Simulation summary

crystal, system, method, remark, core-level Ru 3d5/2 binding-energy shift (relative to the substrate's own line) [eV]
clean RuAl(110) slab, "surface Ru atom (bonded to 6 Al and 4 Ru, and to O of the adsorbate; 0.1 Å above the adsorbate-free surface's top heavy atom) beside intact adsorbed H2O2, adsorbate coverage of 1.00 per nm²", RPBE ΔSCF on r2SCAN+rVV10 geometries, "its lab check passed, but had no case like this; at best metastable, as a reacted form is lower", 0.15